First-principles data

r2SCAN+rVV10 run on adsorbate-free GaAs(110), reaction SiH4(g) → SiH3* + H* (dissociative adsorption; SiH3 goes to the As atom and H to the Ga atom) at two bonded surface atoms (bare Ga and bare As), 1.35 nm² simulation cell finished: Bader charge of the reacting As atom at the transition state = -0.82 e, Bader charge of the reacting Ga atom at the transition state = 0.79 e, Bader charge of the reacting Si atom at the transition state = 2.56 e, Bader charge of the reacting H atom at the transition state = -0.56 e